Simulation summary

copper [Fm-3m], Co solute atom at the (111) surface, Co_ad bound to the close-packed B-step with a triangular microfacet, one adatom per 7.6 Å step length, non-reconstructed (332) vicinal slab, 11.7 Å terraces / LDA on rescaled PBEsol geometries / atomic magnetic moment of cobalt: 1.6 μ_B